[r²SCAN] MnCo4Ge6 (I-42m): E_f = -0.07 eV atom⁻¹
[HSE] Zn5Se4S (R3m): E_f = -0.89 eV atom⁻¹
[GGA-PBEsol] Ti4WC4 (I4/m): E_f = -0.76 eV atom⁻¹
[r²SCAN] Th2B2C3 (C2/m): E_f = -0.54 eV atom⁻¹
[r²SCAN] Ca4HgO5 (C2/m): E_f = -2.64 eV atom⁻¹
[r²SCAN] ScRh2Pb (Fm-3m): E_f = -0.65 eV atom⁻¹
[r²SCAN] delafossite silver indium oxide: E_f = -1.24 eV atom⁻¹
[r²SCAN] Ta2Cr2C3 (C2/m): E_f = -0.40 eV atom⁻¹
[r2SCAN+rVV10] BaSr4O5 (C2/m): E_f = -2.98 eV atom⁻¹
[r²SCAN] Rb3LiPb4 (Cmcm): E_f = -0.37 eV atom⁻¹
[r²SCAN] Sc7Ge2Te2 (Imm2), ISPIN = 1: E_f = -0.91 eV atom⁻¹
[r²SCAN] Sr2NiNbO6 (I4/m): E_f = -2.68 eV atom⁻¹
[r2SCAN+rVV10] Li2C6H4O8S2·4H2O (P-1): E_f = -1.01 eV atom⁻¹
[r²SCAN] Ca2PdGa3 (Cm): E_f = -0.70 eV atom⁻¹
[GGA-PBEsol] V3AsN (Cmcm): E_f = -0.88 eV atom⁻¹
[r²SCAN] NaSr2 (P4/nmm): E_f = 0.01 eV atom⁻¹